First-principles data

formula & symmetry & case & functional & remark & result \\
\hline
Pb$_{3}$SnS$_{2}$Se$_{2}$ & Pmmm & -1% uniaxial strain parallel to [100] & HSEsol & - & calculated minimum direct energy gap 0.215 eV \\
ordered Hf$_{0.75}$Zr$_{0.25}$O$_{2}$ & P-42m & (001) plane strained biaxially by -3.6%, remaining dimensions unchanged & HSE06@PBE & - & calculated band gap 6.25 eV \\
ScLaBiFeO$_{6}$ & R3 & - & mBJ & - & maximum site-projected spin moment 4.108 μ_B \\
Ge2SSe & - & sheet, +2% biaxial strain in its plane & r²SCAN & doubtful: it relaxed to a cell whose proportions differ from the given one's by over 8%; without LO-TO splitting & top zone-centre optical mode 344 cm-1 \\
LiTiCo$_{6}$C$_{2}$ & P4/mmm & - & r²SCAN & doubtful & V/N 10.6 Å³/atom \\
Au$_{3}$Sn & P-6m2 & under 2.5 GPa & LDA & - & V/N 18.2 Å³/atom \\
TiGeSiN$_{4}$ & Cm & - & optB88-vdW & - & V/N 10.1 Å³/atom \\
Ti$_{6}$C$_{5}$N & P-3m1 & - & r²SCAN & - & density of electronic states g(E) within roughly 0.4 eV on either side of the Fermi level 0.185 states/eV per atom \\
W$_{3}$GePb$_{5}$ & Fmm2 & - & WC & - & density of electronic states g(E) within roughly 0.2 eV on either side of the Fermi level 0.686 states/eV per atom \\
SnSb$_{2}$Te$_{4}$ & I-4m2 & - & TPSS & - & calculated band gap 0.00 eV \\
cubic SrVO$_{3}$ & Pm-3m & +1% equibiaxial strain in (111) & GGA-PBEsol & - & magnetic moment 0.00 Bohr magnetons per atom \\
HfPtSe4 & P2/m & - & PBE+D3(BJ) & - & formation energy per atom -0.76 eV per atom \\
Hf$_{4}$CN$_{3}$ & Cmmm & -1% equibiaxial strain in (001) & r²SCAN & - & density of electronic states g(E) within roughly 0.2 eV on either side of the Fermi level 0.256 states/eV per atom \\
Na2MnNiF7 & Imma & - & r²SCAN & - & calculated band gap on the k-point mesh, which may exceed the true gap (0 if below 0.1 eV) 0.52 eV \\
rock-salt LaAs & Fm-3m & - & rSCAN & without LO-TO splitting & top zone-centre optical mode 122 cm-1 \\
GaAlNAs & R3m & +1% uniaxial strain parallel to [0001] & PET-MAD-S 1.6 (machine-learned potential) & - & V/N 16.1 Å³/atom \\
NaLa$_{2}$FeO$_{6}$ & R-3 & +2% equibiaxial strain in (11-20) & GGA-PBEsol & - & direction-averaged hole mass m$_{h}$ (harmonic mean) 2.808 mₑ; maximum site-projected spin moment 2.327 μ_B; strain energy E$_{s}$ 4.666 meV/atom; average in-plane stress (tensile positive) 2.964 GPa \\
Ga6NP5 & C222 & +2.4% biaxial strain in the (001) plane & LDA & - & effective mass of electrons 0.07 mₑ \\
ordered In$_{0.25}$Ga$_{0.5}$Al$_{0.25}$P & Pm & - & GGA-PBE & - & V/N 22.2 Å³/atom \\
C3Si5 & Amm2 & - & GGA-PBEsol & - & density of electronic states g(E) within roughly 0.2 eV on either side of the Fermi level 0.245 states/eV per atom \\
CoAuTe4 & P21/c & - & PET-OMat-S (machine-learned potential) & - & formation energy per atom -0.11 eV per atom \\
ThAu2 & P6/mmm & at 3 GPa & rSCAN & - & density of electronic states g(E) within roughly 0.2 eV on either side of the Fermi level 0.577 states/eV per atom \\
Nb$_{3}$W$_{2}$Mo$_{2}$ & Fmm2 & +2.25% equibiaxial strain in (001) & r²SCAN & - & V/N 17.0 Å³/atom \\
PbSiAs$_{2}$ & R3m & - & PBE+D3(BJ) & - & V/N 28.3 Å³/atom \\